Within HSE06, SrGe<sub>2</sub>O<sub>5</sub> in P-1, triclinic is found to have a calculated smallest direct band-gap energy E<sub>g</sub>,dir of 4.39 eV.

AlGaHgGeAs<sub>4</sub> (100) in I-4, tetragonal was studied in r2SCAN, where its E<sub>surf</sub> equals 0.63 J/m^2.

K4Sr12Sn7Bi12 in P-43n was studied in HSE06, where its calculated VBM–CBM gap equals 0.80 eV.

nickel(II) bromate in P2<sub>1</sub>, monoclinic (temperature: 300) was studied in Boltzmann equation in PET-OMat, on a structure that the potential relaxed and DFT didn't (remark: without scattering by spins), where its average lattice thermal conductivity at 300 K from the Boltzmann transport equation with a machine-learned potential equals 1.28 W m⁻¹ K⁻¹, its MLIP-BTE lattice thermal conductivity κ<sub>L</sub> in the best-conducting direction at 300 K equals 1.67 W m⁻¹ K⁻¹, its lattice thermal conductivity along the least conductive direction at 300 K (BTE, machine-learned potential) equals 0.78 W m⁻¹ K⁻¹, its highest-to-lowest directional ratio of lattice thermal conductivity κ<sub>l</sub> at 300 K obtained by solving the BTE with a machine learning potential (MLP) equals 2.15, its direction-averaged LTC in the isotopically pure limit at 300 K (MLP-based phonon BTE) equals 1.28 W m⁻¹ K⁻¹ and its BTE-calculated a-axis lattice thermal conductivity κ<sub>L</sub> at T = 300 K using a machine learning potential (MLP) equals 1.66 W m⁻¹ K⁻¹.

Within r2SCAN+rVV10, Cd<sub>6</sub>K<sub>2</sub>Te<sub>7</sub> in P4<sub>2</sub>nm, tetragonal (remark: without LO-TO splitting) is found to have a highest-frequency Γ mode without LO–TO splitting of 201 cm-1.

Within r2SCAN+DMFT at 600 K with no U on the anions, paramagnetic, at long wavelengths, Cr2O3 in Pbca is found to have a long-wavelength refractive index from DMFT of 2.52. Measurements on Cr2O3 (R-3c) find a refractive index of 2.5 (at 589.3 nm, 293 K).

Pd<sub>4</sub>Na<sub>8</sub>TeS<sub>7</sub> in Cm, monoclinic was studied in rev-vdW-DF2, where its volume equals 21.4 Å³/atom.

Within HSE06, Th<sub>2</sub>BaO<sub>5</sub> in P2<sub>1</sub>/c, monoclinic (spin-restricted) is found to have a calculated smallest direct band-gap energy E<sub>g</sub>,dir of 5.04 eV and a volumetric mass density of 9.05 g/cc.